First-principles data

Task: estimate the r2SCAN meta-GGA result for S substituting for B in AlB2-type MgB2 in P6/mmm (1 in 48).
Answer: electronic density of states near the Fermi level (within about 0.4 eV) 0.198 states/eV per atom

Q: What does DFT (PBEsol) give for Co₅Cu₂ in No. 166?
A: The electronic density of states near the Fermi level (within about 0.2 eV) is 0.900 states/eV per atom, the spin polarization near the Fermi level is -63.56 %, the modulus of rigidity (Hill average) is 96.88 GPa, the modulus of elasticity (Hill average) is 252.7 GPa, the elastic stiffness constant C11 is 389.0 GPa and the elastic stiffness constant C12 is 158.2 GPa.